At the r2SCAN meta-GGA level, Ti2CuZn (P4/mmm) shows a reflectance (λ = 450 nm) of 49 %, a reflectance (λ = 550 nm) of 50 %, a reflectance (λ = 633 nm) of 54 % and a reflectance (λ = 650 nm) of 55 %.

According to r2SCAN meta-GGA, Ca₅AsN₅ (No. 57) has a minimum As–N interatomic distance of 1.81 Å and a minimum Ca–N interatomic distance of 2.35 Å.

At the r2SCAN meta-GGA level, BaPt2Si2 (C2/m) shows a ρλ along the worst axis of 28.4 ×10⁻¹⁶ Ω m².

According to r2SCAN+U, RbMnO₂ (No. 2) has a formation energy per atom of -1.93 eV/atom.

At the r2SCAN meta-GGA level, fergusonite TbNbO₄ shows an elastic constant C44 of 59.2 GPa, an elastic constant C55 of 82.6 GPa, an elastic constant C66 of 55.2 GPa, an elastic constant C15 of 30.0 GPa, an elastic constant C25 of -1.3 GPa and an elastic constant C35 of -25.9 GPa.

According to HSE06 hybrid DFT, Ba₄Mn₃O₇(BO₃) (No. 38) has a calculated lowest direct bandgap of 2.54 eV.

According to r2SCAN meta-GGA, Bi₄ZnO₉ (No. 13) has an average Bader charge of Bi of 2.29 e, an average Bader charge of Zn of 1.36 e and an average Bader charge of O of -1.17 e.

According to r2SCAN meta-GGA, Y5RuRh4 (P4/mmm) has a ħω_p of 4.17 eV, a root mean square (RMS) electron velocity on the Fermi surface of 6.01 ×10⁵ m/s, an electrical resistivity times electron MFP of 18.6 ×10⁻¹⁶ Ω m², a plasma frequency along the direction where it is lowest of 3.97 eV, an ωp,max of 4.55 eV and a product of resistivity and electron mean free path along the most favourable axis of 18.4 ×10⁻¹⁶ Ω m².